Task: estimate the r2SCAN result for a Ni atom occupying a Ga lattice site in ordered Ga0.875Al0.125As in F-43m (an ordered alloy, on the 4a site with 4 As neighbours at a mean 2.46 Å).
Answer: minimum Ni–As interatomic distance in charge state 0 2.35 Å, nickel displacement from the lattice site in the 0 charge state 0.06 Å, minimum Ni–As interatomic distance in charge state -1 2.33 Å, nickel displacement from the lattice site in the -1 charge state 0.06 Å, minimum Ni–As interatomic distance in charge state -2 2.30 Å and nickel displacement from the lattice site in the -2 charge state 0.07 Å

Q: What does DD-PBE0 on HSE06 geometries give for a S–Si defect pair (S_N–Si_Al) in wurtzite AlN in P6_3mc (charge +1, spin 1/2, about Cs symmetry, nucleus: Al with 4 N at 1.89 to 1.93 Å, 3.28 Å from the atom with the most spin) (remark: the sign means little, as η is near 1)?
A: The ²⁷Al nuclear quadrupole coupling constant (NQCC) is -1.92 MHz.

Q: What does HSE06 give for O vacancy with 2 added H atoms near the amorphous ZrO2/amorphous Al2O3 interface (0.1 Å into the amorphous Al2O3 from interface 1) (remark: one site in one model; one charge is only metastable; the glass itself may hold the carrier; this method missed its lab check)?
A: The (-1/-2) charge transition level above the a-ZrO2 VBM is 5.17 eV.

Q: What does r2SCAN+rVV10 give for Ga on Bi's site in BiSbTe3 in P2/m (an ordered alloy)?
A: The minimum Ga–Te interatomic distance in charge state 0 is 2.70 Å and the gallium displacement from the lattice site in the 0 charge state is 0.37 Å.

Task: estimate the ωB97X-D3(BJ) result for the reactant complex of the gas-phase protolysis Al(C2H5)2I + HI → Al(C2H5)I2 + C2H6 (singlet).
Answer: H-C internuclear distance for the bond formed in going from reactants to products 4.40 Å and H-C MBO (bond formed on reaction) 0.00

Q: What does rev-vdW-DF2 on r2SCAN+rVV10 geometries give for the reaction Ti-O + CH3OH → Ti-OCH3 + H-O of one molecule with one Ti-O bond in TiO2 (amorphous) (mean over 3 typical bonds) (remark: barely checked against measurements; a learned potential made the glass; probably about 0.2 eV too low, to judge by coupled cluster on molecules; the search is unsure in glasses with a metal; at some sites the attacked bond doesn't fully break; at some sites a higher saddle may lie on the way)?
A: The ΔE‡ (relative to the separated gas molecule and glass) is 3.80 eV.

Task: estimate the PBEsol on HSE06 geometries result for an Ag atom occupying a Si lattice site in alpha-quartz SiO2 (charge +1, spin 1, about C1 symmetry, nucleus: O with 1 Si at 1.70 Å and 1 Ag at 2.23 Å, 2.94 Å from the atom with the most spin) (remark: a lower, rearranged state exists; may be spin-contaminated).
Answer: isotropic hyperfine parameter a for ¹⁷O -6.27 MHz, A_dip(¹⁷O) (A∥ = A_iso + 2A_dip) -25.4 MHz, e²qQ/h for ¹⁷O 1.44 MHz and site spin magnetisation (Voronoi-cell integration) 0.572 electrons

Q: What does HSE06 give for interstitial Ir in alpha-Al2O3 in R-3c (charge 0, spin 1/2, about C1 symmetry, nucleus: Ir with 5 O at 2.01 to 2.48 Å and 1 Al at 2.18 Å, part of the defect and with the most spin) (remark: transition-metal guests' couplings missed their lab check; this charge is never the stable one; the orbital term is left out, and may be large; the isotropic part lacks core polarization; in a test radical the isotropic part was over 25% off the all-electron value)?
A: The anisotropic ¹⁹³Ir hyperfine constant b (A∥ = a + 2b) is -24.7 MHz.